First-principles data

When an O atom (neighbours Ga at 1.92 Å (which has 5 O), In at 2.08 Å (4 O), In at 2.10 Å (4 O); 2.61 Å from the defect) at interstitial H (charge -1; as H on metal; nearest metals Zn at 1.6 Å, In at 2.1 Å, Zn at 2.1 Å, Ga at 3.0 Å and In at 3.2 Å) in amorphous InGaZnO4 of low density (4.75 g/cm³) is calculated with HSE06 ΔSCF on r2SCAN geometries (remark: not checked against measurements; a learned potential made the glass; usually not the lowest form at this charge; without the cell's charged background, about 0.2 eV higher per unit of positive charge), the core-level O 1s binding-energy shift (relative to its element's mean in the defect-free film) is -0.33 eV.